First-principles data

Within rSCAN, a sheet of NiClI is found to have a total magnetic moment per atom of 0.67 Bohr magnetons per atom. Within PBEsol, Sn3SiO8 (space group C2) (on the lattice of SiGe3O8) is found to have an average distance from each atom to its closest neighbor of 1.821 Å and an average nearest-neighbor distance at the 4-coordinate Sn site of 1.955 Å. GeS2 (space group P42/nmc) was studied in HSE06, where its theoretical bandgap energy equals 2.29 eV. When GeS2 (amorphous) is measured, the optical gap is 3.15 eV. Within PBE, HfZr2TaN4 (space group P4mm) is found to have a calculated density of 10.65 g cm⁻³, an average distance from each atom to its closest neighbor of 2.239 Å, a unit-cell parameter a of 3.206 Å, a lattice parameter c of 9.069 Å and an average nearest-neighbor distance at the 6-coordinate Ta site of 2.257 Å.